Computed values

Within scalar-relativistic LDA, a two-atom system of uncharged Na and Cl in free space (lowest electronic state found, relative to the separate atoms) (remark: not checked against measurements) is found to have an interaction energy (0.4 Å apart) of 899.8 eV, an interaction energy (0.45 Å apart) of 688.3 eV, an interaction energy (0.5 Å apart) of 517.7 eV, an interaction energy (0.6 Å apart) of 288.6 eV, an interaction energy (0.7 Å apart) of 167.9 eV and an interaction energy (0.8 Å apart) of 102.8 eV.
A Zn atom (bonded to 4 O; 3.59 Å from the defect) at an O vacancy holding two H (charge 0; as two H on metals; the missing O was bonded to 4 In; nearest metals In at 1.9 Å, In at 2.2 Å, In at 2.4 Å, In at 2.4 Å and Ga at 3.4 Å) in In-Ga-Zn oxide (amorphous, 3:1:2 metal atomic ratio) was studied in r2SCAN (remark: not checked against measurements; a learned potential made the glass; with the core hole its sign may differ), where its initial-state Zn 1s binding-energy shift (relative to its element's mean in the defect-free film) equals 0.11 eV and its initial-state Zn 1s binding-energy shift (relative to the same atom without the defect) equals -0.15 eV.
Within DD-r2SCAN, Zn on Si's site in Si2N2O (Cmc21) (net spin 2 μB at charge 0 and 1 μB at charge -1, in a metastable form at charge -1) is found to have a mass-weighted displacement ΔQ between the charge states (0/-1) of 1.47 amu^½ Å and a largest displacement of an atom between the charge states (0/-1) of 0.13 Å.
Within transition-state theory on r2SCAN+rVV10, the reaction MoO2Cl* + H2 → MoHO2* + HCl on non-crystalline Ta2O5 with 4.7 OH nm⁻², on which O-H* + MoO2Cl2 → O-MoO2Cl* + HCl has taken place (1.27 nm² cell, gas at 10 Pa) (remark: not checked against measurements; one patch of a glass that a learned potential made; the precursor's own reaction is doubtful; the reference surface relaxed to a lower form; the slab has a lower form) is found to have a Arrhenius activation energy of the reaction from the adsorbed state (250 °C) of 1.32 eV, a log10 of the prefactor of the reaction from the adsorbed state in s⁻¹ (250 °C) of 10.1, a log10 of the rate constant of the reaction from the adsorbed state in s⁻¹ (250 °C) of -2.6, a log10 of the reverse rate constant in s⁻¹ (250 °C) of 10.2, a Arrhenius activation energy of desorption of the gaseous product (250 °C) of 0.35 eV and a log10 of the prefactor of desorption of the gaseous product in s⁻¹ (250 °C) of 15.1.
Within HSE06, a Si dangling bond (backed by three Si, a model of the Pb1 centre) with added Cl near the interface of Si(001)/SiO2 system (0.7 Å into the Si from interface 2) (remark: one site in one model) is found to have a net spin moment (charge state 0) of 0.00 μB, a length of the Cl atom's shortest bond, to Si (charge state 0) of 2.06 Å and an intrinsic atomic orbital (IAO) charge of the Cl atom (charge state 0) of -0.27 e.
Within PBE0-D3(BJ), the gas-phase reaction ScCl3(NHMe2) → ScCl3 + HNMe2 is found to have a Sc-N distance to the leaving ligand in the reactant of 2.235 Å, a total Wiberg-Mayer bond order to the leaving ligand of 0.41, a relaxed force constant of the bond that breaks of 119 N/m, a Bader charge on the leaving ligand in the reactant of 0.11 e and an electronic dissociation energy to unrelaxed fragments of 190 kJ/mol.
one CO molecule on free-standing monolayer h-BN with a six-atom hole (one ring) whose 6 rim atoms each carry one H was studied in HSE06-D3(BJ) on r2SCAN+rVV10 geometries (remark: r2SCAN+rVV10 missed its lab check on the few such cases measured; partly strain, at r2SCAN+rVV10's lattice constant), where its energy relative to the free gas (at the transition state for passing through) equals 1.45 eV and its barrier to pass through the sheet from its deepest physisorption well equals 1.56 eV.
Within rev-vdW-DF2, Ru(cyclo[C(CH(CH2)(CH3))CHCHC(CH3)CHCH]) adsorbed on Ru(10-15) (remark: this method missed its lab check) is found to have a formation energy (against Ru(s), CH4(g) and H2(g)) of 6.21 eV.
Within r2SCAN with HSE06 band edges, a substitutional Sn impurity at the Zr site in ZrO2 (Pca21, orthorhombic) (remark: a further charge may be stable) is found to have a highest stable charge of 0.00 e and a lowest stable charge of -2 e.
the gas-phase dissociation Ru(PhEt)(chd) → Ru(PhEt) + chd (PhEt: ethylbenzene, chd: 1,3-cyclohexadiene) was studied in PBE0-D3(BJ)//ωB97X-D3(BJ) (remark: not checked against measurements), where its bond dissociation energy at 0 K equals 3.59 eV.
Within r2SCAN+rVV10, α-PbO2-type TiO2 with 1 La for Ti and 1 Sb for Ti in 8 formula units (lowest arrangement found, stress-free) (remark: this method missed its lab check; the rutile cell is partly reconstructed; functionals give different forms of the rutile cell; the α-PbO2-type cell is partly reconstructed; these methods wrongly put other TiO2 phases below rutile; the α-PbO2-type cell's phonons weren't tested) is found to have an energy relative to the rutile phase of -93.4 meV per formula unit.
Within r2SCAN ΔSCF, an In atom (with a share of the trapped electrons; neighbours O at 2.07, 2.22, 2.23, 2.36 and 2.42 Å; nearest metal In at 3.01 Å; 2.06 Å from the defect) at an O vacancy (charge 0; the missing O was bonded to 4 In; nearest metals In at 1.7 Å, In at 1.9 Å, In at 2.1 Å, In at 2.6 Å and Zn at 3.2 Å) in amorphous In-Ga-Zn oxide (In:Ga:Zn = 5:1:3) (remark: not checked against measurements; a learned potential made the glass; it may ionize in a larger cell) is found to have a core-level In 3d binding-energy shift (relative to its element's mean in the defect-free film) of -0.28 eV.
Within HSE06, V_N near the Si4O5N2/Si(001) interface (0.1 Å into the amorphous Si4O5N2 from interface 2, at a site bonded to 3 Si) (remark: one site in one model; a metastable level; the defect moves or rebonds away from this site; includes a wider rearrangement of the stack; this method missed its lab check; includes rebonding) is found to have a vertical level above valence band of Si (charge -1 to 0) of 0.06 eV, a relaxation energy after the vertical transition (charge -1 to 0) of 0.66 eV and a mass-weighted displacement ΔQ between the charge states (0/-1) of 6.9 amu^½ Å.
Within scalar-relativistic r2SCAN, a two-atom system of uncharged Be and V in free space (lowest electronic state found, relative to the separate atoms) (remark: not checked against measurements) is found to have an interaction energy (0.3 Å apart) of 887.1 eV, an interaction energy (0.35 Å apart) of 608.2 eV, an interaction energy (0.4 Å apart) of 433.1 eV, an interaction energy (0.45 Å apart) of 319.1 eV and an interaction energy (0.5 Å apart) of 241.6 eV.
gaseous [In(tBu)3]2 was studied in PBE0-D3(BJ), where its dipole moment equals 0.12 D, its HOMO energy equals -5.93 eV, its calculated HOMO-LUMO gap equals 5.22 eV, its zero-point energy equals 1896.9 kJ/mol, its standard entropy at 298 K equals 989 J/(mol K) and its harmonic wavenumber of the strongest infrared band equals 2981 cm-1.
Within r2SCAN ΔSCF, a substitutional As impurity at the Al site in wurtzite AlN (charge -2, atom: N with 3 Al at 1.84 to 1.88 Å and 1 As at 2.02 Å, 2.0 Å from the defect) (remark: such values missed their lab check) is found to have a core-level N 1s binding-energy shift (relative to the perfect crystal) of -1.22 eV, an initial-state part of the N 1s shift (relative to the perfect crystal) of -0.74 eV and a final-state (screening) part of the N 1s shift (relative to the perfect crystal) of -0.48 eV.
Within rev-vdW-DF2, SiClCH3* → SiCH3* + Cl* on Ru/Si-terminated RuSi(110) with the CsCl structure (remark: not checked against measurements) is found to have a reaction energy (each species adsorbed separately) of 0.47 eV.
The reaction RuO4 → RuO3* + O* at a full inhibitor layer of hexafluoroacetylacetone (enol) (bound by Hhfac → C5HO2F6* + ½ H2; 2.7 per nm²) on bare Cu(111) slab (1.48 nm² cell) was studied in r2SCAN+rVV10 (remark: an unconfirmed saddle; the inhibitors move aside, over an unknown barrier), where its reacting Ru-O distance at the transition state equals 2.50 Å, its reacting Ru-Cu distance at the transition state equals 2.92 Å and its reacting O-Cu distance at the transition state equals 1.91 Å.
Within ωB97M-V//r2SCAN+rVV10, the reaction Mo(CO)6 → Mo(CO)5* + CO on a-InGaZnO4 with a surface OH coverage of 6.9 per nm² (1.16 nm² cell) (remark: not checked against measurements; one patch of a glass that a learned potential made; the slab has a lower form) is found to have a reaction energy (from the separated reactants to the adsorbed products) of -0.29 eV, a reaction energy (from the separated reactants to the separated products) of -0.08 eV and a desorption energy of the gaseous product of 0.20 eV.
Within RPBE, the Σ83(119) STGB with tilt axis [1-10] in fcc Au (remark: the same calculation in r2SCAN missed its lab check; a lower structure may exist; may depend on the cell's size) is found to have a grain boundary energy of 0.248 J/m².
monoclinic Hf0.5Zr0.5O2 of space group P21/c doped with Gd (6.25% of cation sites) and Sc (6.25% of cation sites), compensated by vacancies on 3.12% of O sites (stress-free, one quasi-random Hf14Zr14Gd2Sc2O62 cell) was studied in HSE06 (remark: not checked against measurements), where its shortest edge of the pseudocubic cell equals 5.187 Å, its middle edge of the pseudocubic cell equals 5.188 Å and its longest edge of the pseudocubic cell equals 5.340 Å.
Butylsilane adsorbed on methylated amorphous SiO2 as a model for SiOCH, with 2.8 Si–CH3 nm⁻² and 1.4 OH nm⁻² (1.45 nm² cell) was studied in transition-state theory on optB88-vdW//r2SCAN+rVV10 (remark: not checked against measurements; one patch of a glass that a learned potential made; the slab may have a lower form), where its Arrhenius activation energy of molecular desorption (250 °C) equals 0.72 eV, its log10 of the rate constant of molecular desorption in s⁻¹ (150 °C) equals 8.8, its log10 of the rate constant of molecular desorption in s⁻¹ (250 °C) equals 10.4, its log10 of the rate constant of molecular desorption in s⁻¹ (350 °C) equals 11.5 and its log10 of the rate constant of molecular desorption in s⁻¹ (450 °C) equals 12.3.
MoF* on C-precovered Mo(110), 10.7 C nm⁻² (1.12 nm² cell) was studied in rev-vdW-DF2 (remark: this method missed its lab check on clean surfaces; the surface itself rearranges; the layer rearranges into a lower form than its reference; the layer has a lower arrangement that the search missed; may include a further rebuilding of the surface), where its formation energy (against Mo(s), HF(g) and H2(g)) equals -1.95 eV and its change in adsorption energy from the clean surface (positive if weaker) equals -1.61 eV.
Within ωB97M-V//ωB97X-D3(BJ), gaseous Mo(allyl)(CO)⁻ (triplet, anion of: (allyl)(carbonyl)molybdenum) (remark: the singlet is spin-contaminated, so the true gap is probably about twice this; a ground state's spin is unsure) is found to have an electronic energy of the singlet relative to the triplet of 0.05 eV.
Hf0.5Zr0.5O2 with the monoclinic P21/c structure, Fe acceptors on 6.25% of the cation sublattice, O-site vacancies (1.56%) providing charge compensation (stress-free, one quasi-random Hf15Zr15Fe2O63 cell) was studied in r2SCAN+rVV10, where its density equals 7.774 g/cm³ and its effective polar phonon frequency equals 344 cm-1.
Within PBEsol, Si-for-Ti substitution in the TiN(001)/a-HfO2/TiN(001) stack (excess O: 5.2 nm⁻²) (0.9 Å from the electrode's outer plane at interface 1, at a site bonded to 5 N + 1 O, 8.6×10¹³ per cm²) (remark: one site in one model; the defect moves or rebonds away from this site; includes another atom's leaving its site; not checked against measurements) is found to have a formation energy at the electrode's Fermi level (against Si and hcp Ti) of 1.18 eV.
aqueous-phase [TaO(C2HO4)(C2O4)(H2O)2] (pentagonal bipyramidal, singlet, ligand bound by 4 carboxyl O, protonated at carboxyl O; ligand, in any protonation state: oxalate) was studied in B3LYP-D4/C-PCM with no outer waters, where its shortest bond length from Ta to the ligand's carboxyl O equals 2.077 Å, its longest bond length from Ta to the ligand's carboxyl O equals 2.252 Å, its bond length from Ta to oxo equals 1.743 Å, its shortest bond length from Ta to water equals 2.190 Å and its longest bond length from Ta to water equals 2.325 Å.
an isolated pair of neutral Ag and Tl atoms (lowest electronic state found, classical scattering by the repulsive part of the potential, Ag striking Tl at rest, by laboratory energy) was studied in scalar-relativistic r2SCAN (remark: not checked against measurements), where its nuclear stopping cross section (at 153 eV) equals 401 eV Å², its nuclear stopping cross section (at 458 eV) equals 787 eV Å², its nuclear stopping cross section (at 1528 eV) equals 1510 eV Å² and its nuclear stopping cross section (at 4583 eV) equals 2540 eV Å².
dissociative electron attachment to gas-phase LaCl2(SH) forming SH⁻ and LaCl2 was studied in B2GP-PLYP-D3(BJ)//ωB97X-D3(BJ) (remark: not checked against measurements), where its thermochemical threshold energy at 0 K equals 1.76 eV.
Within r2SCAN, the metal atom (of those within 4 Å) whose 1s level changes most at an O vacancy (charge +2) in In-Ga-Zn oxide (amorphous, 1:1:2 metal atomic ratio) (remark: such values missed their lab check; a learned potential made the glass; some sites include a lasting rearrangement of the glass) is found to have a size of the quadrupole coupling C_Q of ⁶⁷Zn (mean over 9 sites where that is Zn) of 49.6 MHz, a size of the quadrupole coupling C_Q of ⁶⁷Zn (lowest of 9 sites where that is Zn) of 38.4 MHz, a size of the quadrupole coupling C_Q of ⁶⁷Zn (highest of 9 sites where that is Zn) of 58.0 MHz and a scatter (1σ) of the size of the quadrupole coupling C_Q of ⁶⁷Zn (over 9 sites where that is Zn) of 5.9 MHz.
C(ads) on NiSi(111) with mixed Ni–Si termination and 7.8 Si(ads) per nm² already present (1.16 nm² cell) was studied in RPBE//rev-vdW-DF2 (remark: the same calculation in rev-vdW-DF2 missed its lab check on clean surfaces; the surface itself rearranges), where its formation energy (against CH4(g) and H2(g)) equals 1.92 eV and its change in adsorption energy from the clean surface (positive if weaker) equals -0.34 eV.
Within HSE06, Ti on C's site in C (Fd-3m) (in its lowest form at each charge) is found to have a transition level above the valence band top at a hydrostatic volume change of -1.5% (0/-1) of 4.257 eV, a transition level above the valence band top at a hydrostatic volume change of +1.5% (0/-1) of 4.139 eV, a transition level above the valence band top at -2% biaxial strain in the (001) plane in the most favourable orientation (0/-1) of 4.029 eV, a transition level above the valence band top at +2% biaxial strain in the (001) plane in the most favourable orientation (0/-1) of 3.699 eV, a transition level above the valence band top at -1% strain under uniaxial stress along [110] in the most favourable orientation (0/-1) of 4.238 eV and a transition level above the valence band top at +1% strain under uniaxial stress along [110] in the most favourable orientation (0/-1) of 4.177 eV.